Simulation summary

Ho2SBr2 in R-3m by r2SCAN, with a whole hole => cross-section at the first peak of the S K edge with a whole hole 0.147 Mb, first peak of the S K edge with a whole hole 2473.35 eV, first inflection of the S K edge with a whole hole 2472.7 eV, tallest peak of the S K edge with a whole hole 2476.2 eV